Hg₂GaAlO₄ (P-3m1, trigonal) by MACE-MPA-0 (machine-learned potential) (remark: without LO-TO splitting) → top zone-centre optical mode 573 1/cm
ordered AlP₀.₅As₀.₅ (R3m, rhombohedral), +3.6% [0001]/[1-100] shear strain by DFT (PBEsol) (remark: without LO-TO splitting) → top zone-centre optical mode 416 1/cm
K₂TaNbO₆ (Amm2, orthorhombic) by DFT (PBEsol) (remark: without LO-TO splitting) → top zone-centre optical mode 870 1/cm
ordered Ga₀.₅Al₀.₅Sb (R3m, rhombohedral) by DFT (PBEsol) (remark: without LO-TO splitting) → top zone-centre optical mode 317 1/cm
Ti6GaPb (P-6m2) by DFT (PBE) (remark: without LO-TO splitting) → top zone-centre optical mode 267 1/cm
Hg2Cd3S2Se3 (R3m) by PET-OMat-S (machine-learned potential) (remark: without LO-TO splitting) → top zone-centre optical mode 258 1/cm
CaMgAsI (Pmm2) by DFT (PBE) (remark: without LO-TO splitting) → top zone-centre optical mode 325 1/cm
PdNiGe₂ (P2₁/m, monoclinic) by PET-OMat-S (machine-learned potential) (remark: without LO-TO splitting) → top zone-centre optical mode 246 1/cm
rock salt ScBi (Fm-3m, cubic), uniaxially strained by +1% along [111], zero transverse strain by DFT (PBEsol) (remark: without LO-TO splitting) → top zone-centre optical mode 195 1/cm
α-LiAlO2 (R-3m) by rigid-ion Morse (force field) (remark: without LO-TO splitting) → top zone-centre optical mode 849 1/cm
SnSi₂O₆ (C2, monoclinic) by DFT (PBE) (remark: without LO-TO splitting) → top zone-centre optical mode 1057 1/cm
ordered HfS₀.₅Se₁.₅ (P3m1, trigonal), under biaxial strain of -1.5% in the (0001) plane by PBE+D3(BJ) (remark: without LO-TO splitting) → top zone-centre optical mode 310 1/cm
K₂PtH₆ (Fm-3m, cubic) by DFT (PBE) (remark: without LO-TO splitting) → top zone-centre optical mode 2082 1/cm
BaHfS₃ (P4mm, tetragonal) by PET-OMAD-S+D3(BJ) (machine-learned potential) (remark: without LO-TO splitting) → top zone-centre optical mode 367 1/cm
RbAu₃Se₂ (P-3m1, trigonal), under uniaxial strain of -0.75% in the [0001] direction by DFT (PBE) (remark: without LO-TO splitting) → top zone-centre optical mode 233 1/cm
HfGe2WO8 (Cmm2) by MACE-MPA-0 (machine-learned potential) (remark: without LO-TO splitting) → top zone-centre optical mode 733 1/cm
zinc blende CdSe, under biaxial strain of +1% in the (001) plane by DFT (PBEsol) (remark: without LO-TO splitting) → top zone-centre optical mode 166 1/cm [expt.: unstrained CdSe (zincblende, F-43m): zone-centre TO phonon = 169 cm⁻¹ (300 K)]
filled skutterudite LaRu₄P₁₂ by MACE-MPA-0 (machine-learned potential) (remark: without LO-TO splitting) → top zone-centre optical mode 410 1/cm
YGaN₂ (P3m1, trigonal) by PET-OMAD-S (machine-learned potential) (remark: without LO-TO splitting) → top zone-centre optical mode 685 1/cm
ordered Sn₀.₅Si₀.₅O₂ (Pmma, orthorhombic) by SevenNet-0 (machine-learned potential) (remark: without LO-TO splitting) → top zone-centre optical mode 1098 1/cm
HgPbSTe (R3m), on the lattice of CdPbSTe by PET-OMAD-S (machine-learned potential) (remark: without LO-TO splitting) → top zone-centre optical mode 173 1/cm
Ga₄PN₃ (P-43m, cubic), external pressure of 5 GPa by SevenNet-l3i5+D3(BJ) (machine-learned potential) (remark: without LO-TO splitting) → top zone-centre optical mode 571 1/cm
WS₂, ultrathin sheet, +1.5% equibiaxial in-plane strain by revPBE (remark: without LO-TO splitting) → top zone-centre optical mode 411 1/cm
KRbBi₂F₈ (P2/m, monoclinic) by SevenNet-0+D3(BJ) (machine-learned potential) (remark: without LO-TO splitting) → top zone-centre optical mode 420 1/cm